Computed values

Crystal & Symmetry & Theory & Remark & Total magnetic moment per atom [Bohr magnetons per atom] \\
\hline
Ba₃La₄O₉ & R3 & PBE0 & - & 0.00 \\
BaCo2Si2 & I4/mmm & r2SCAN meta-GGA & - & 0.00 \\
Ga2Sn3Bi2 & Pnnm & r²SCAN+rVV10 & - & 0.00 \\
Hf4C3 & R-3m & r2SCAN meta-GGA & - & 0.00 \\
HfPd₁₅Sn₄ & P4/mmm & r²SCAN+rVV10 & - & 0.00 \\
Cs2ReF7 & C2/c & r2SCAN meta-GGA & the magnetic order is undecided & 0.20 \\
SrBiFeTiO6 & R3 & r2SCAN meta-GGA & - & 0.00 \\
SrAlSi & P-6m2 & r2SCAN meta-GGA & - & 0.00 \\
Sr₂Ga₂GeO₇ & P2₁ & r2SCAN meta-GGA & - & 0.00 \\
Rb₂Cd(CO₃)₂ & R-3m & r2SCAN meta-GGA & - & 0.00 \\
ZnBe₂Te₃ & Cc & r²SCAN+rVV10 & - & 0.00 \\
double perovskite Ba₂MnMoO₆ & - & r²SCAN+U & - & 0.00 \\
NaSnI₃ & Cmc2₁ & HSE06+D3 & - & 0.00 \\
OsAl₃ & P4₂/mnm & r2SCAN meta-GGA & - & 0.00 \\
NaCl-type YSe & - & r2SCAN meta-GGA & - & 0.00 \\
Ca₃Bi₂Te₆ & R-3m & HSE06 hybrid DFT & - & 0.00 \\